Computed values

With r²SCAN+rVV10, we obtain for an inhibitor layer of thiophene (bound by thiophene → C4H3S* + ½ H2) on bare TiN(100) (1.78 nm² cell, 0.6 molecules per nm²) (remark: its electronic state is in doubt; this layer may not form) a fraction of the surface covered by the molecules' van der Waals spheres of 0.15, a diameter of the widest opening of 12.9 Å and a mean height of the molecules' top atoms above the surface of 4.7 Å.

Calculations on an inhibitor layer of aniline (bound by aniline → C6H6N* + ½ H2) on bare Mo(110) (1.54 nm² cell, 0.7 molecules per nm²) with r²SCAN+rVV10 yield a fraction of the surface covered by the molecules' van der Waals spheres of 0.25, a diameter of the widest opening of 8.3 Å and a mean height of the molecules' top atoms above the surface of 2.9 Å.

With r²SCAN+rVV10, we obtain for an inhibitor layer of trimethoxy(phenyl)silane (bound by SiPh(OMe)3 → SiC9H13O3* + ½ H2) on clean (110) surface of tungsten (1.48 nm² cell, 0.7 molecules per nm²) a fraction of the surface covered by the molecules' van der Waals spheres of 0.41, a diameter of the widest opening of 5.3 Å and a mean height of the molecules' top atoms above the surface of 6.3 Å.

With r²SCAN+rVV10, we obtain for an inhibitor layer of (tert-butyl)(dimethylamino)dimethylsilane (bound by SiMe2(tBu)(NMe2) + H* → SiC6H15* + C2H7N) on amorphous SiO₂ surface bearing 4.1 OH groups per nm² (1.45 nm² cell, 0.7 molecules per nm²) (remark: one patch of a glass that a learned potential made; the slab has a lower form) a fraction of the surface covered by the molecules' van der Waals spheres of 0.31, a diameter of the widest opening of 8.5 Å and a mean height of the molecules' top atoms above the surface of 3.6 Å.

With r²SCAN+rVV10, we obtain for an inhibitor layer of pyridine (bound by pyridine → C5H4N* + H*) on amorphous MoO3 with 4.1 OH per nm² (a model of molybdenum's native oxide) (1.46 nm² cell, 0.7 molecules per nm²) (remark: its electronic state is in doubt; one patch of a glass that a learned potential made; sensitive to the site; some protons have moved; this layer may not form) a fraction of the surface covered by the molecules' van der Waals spheres of 0.16, a diameter of the widest opening of 9.6 Å and a mean height of the molecules' top atoms above the surface of 2.5 Å.

Calculations on an inhibitor layer of butylphosphonic acid (bound by BuPO3H2 + H* → PC4H10O3* + H2) on Si(100)-(2×1), with one H on each dimer atom (1.18 nm² cell, 0.8 molecules per nm²) with r²SCAN+rVV10 (remark: this layer may not form) yield a fraction of the surface covered by the molecules' van der Waals spheres of 0.32, a diameter of the widest opening of 7.7 Å and a mean height of the molecules' top atoms above the surface of 5.6 Å.

Calculations on an inhibitor layer of acetic acid (bound by AcOH + OH* → C2H3O2* + H2O) on hydroxylated m-ZrO₂(-111) with 4.5 bridging OH/nm² (1.33 nm² cell, 0.8 molecules per nm²) with r²SCAN+rVV10 yield a fraction of the surface covered by the molecules' van der Waals spheres of 0.12, a diameter of the widest opening of 9.8 Å and a mean height of the molecules' top atoms above the surface of 3.3 Å.

With r²SCAN+rVV10, we obtain for an inhibitor layer of bis(dimethylamino)dimethylsilane (bound by SiMe2(NMe2)2 + 2 H* → SiC4H13N* + C2H7N) on native oxide of tungsten, modeled as amorphous WO₃ with 4.1 OH per nm² (1.46 nm² cell, 0.7 molecules per nm²) (remark: one patch of a glass that a learned potential made; the first product reacted further) a fraction of the surface covered by the molecules' van der Waals spheres of 0.27, a diameter of the widest opening of 8.2 Å and a mean height of the molecules' top atoms above the surface of 3.1 Å.

With r²SCAN+rVV10, we obtain for an inhibitor layer of (dimethylamino)dimethyl(octyl)silane (bound by SiMe2(nOct)(NMe2) → SiC12H28N* + ½ H2) on clean (111) surface of copper (1.48 nm² cell, 0.7 molecules per nm²) a fraction of the surface covered by the molecules' van der Waals spheres of 0.54, a diameter of the widest opening of 6.1 Å and a mean height of the molecules' top atoms above the surface of 5.4 Å.

Calculations on a full inhibitor layer of aniline (bound by aniline → aniline*) on amorphous Al₂O₃ with a surface F density of 7.2 nm⁻² (1.11 nm² cell, 0.9 molecules per nm²) with r²SCAN+rVV10 (remark: one more molecule would fit; one patch of a glass that a learned potential made; the slab has a lower form) yield a fraction of the surface covered by the molecules' van der Waals spheres of 0.36, a diameter of the widest opening of 7.4 Å and a mean height of the molecules' top atoms above the surface of 1.7 Å.

Calculations on an inhibitor layer of butanethiol (bound by BuSH + NH2* → C4H9S* + NH3) on a-Si₃N₄ with an areal density of 4.3 per nm² for NH₂ and 4.3 per nm² for NH (1.16 nm² cell, 0.9 molecules per nm²) with r²SCAN+rVV10 (remark: one patch of a glass that a learned potential made; the slab has a lower form; this layer may not form) yield a fraction of the surface covered by the molecules' van der Waals spheres of 0.29, a diameter of the widest opening of 7.3 Å and a mean height of the molecules' top atoms above the surface of 3.8 Å.

Calculations on an inhibitor layer of butanethiol (bound by BuSH → C4H9S* + H*) on clean CoSi₂(111) terminated by a Si-Co-Si trilayer (1.10 nm² cell, 0.9 molecules per nm²) with r²SCAN+rVV10 yield a fraction of the surface covered by the molecules' van der Waals spheres of 0.33, a diameter of the widest opening of 6.3 Å and a mean height of the molecules' top atoms above the surface of 5.4 Å.

With r²SCAN+rVV10, we obtain for an inhibitor layer of acetic acid (bound by AcOH → C2H3O2* + ½ H2) on clean (0001) surface of cobalt (1.47 nm² cell, 0.7 molecules per nm²) a fraction of the surface covered by the molecules' van der Waals spheres of 0.11, a diameter of the widest opening of 10.6 Å and a mean height of the molecules' top atoms above the surface of 4.6 Å.

With r²SCAN+rVV10, we obtain for an inhibitor layer of acetylacetone (enol) (bound by Hacac + OH* → C5H7O2* + H2O) on Cu₂O(100) with 5.6 bridging OH per 100 Å² (model for the native oxide on copper) (1.43 nm² cell, 0.7 molecules per nm²) a fraction of the surface covered by the molecules' van der Waals spheres of 0.22, a diameter of the widest opening of 9.3 Å and a mean height of the molecules' top atoms above the surface of 3.6 Å.

With r²SCAN+rVV10, we obtain for an inhibitor layer of acetone (bound by acetone → C3H5O* + ½ H2) on clean (0001) surface of ruthenium (1.57 nm² cell, 0.6 molecules per nm²) a fraction of the surface covered by the molecules' van der Waals spheres of 0.16, a diameter of the widest opening of 9.8 Å and a mean height of the molecules' top atoms above the surface of 4.1 Å.

With r²SCAN+rVV10, we obtain for an inhibitor layer of 3-hexyne (bound by hexyne → C6H9* + H*) on bare C54-TiSi2(001) (1.57 nm² cell, 0.6 molecules per nm²) (remark: the slab has a lower form) a fraction of the surface covered by the molecules' van der Waals spheres of 0.24, a diameter of the widest opening of 8.4 Å and a mean height of the molecules' top atoms above the surface of 4.3 Å.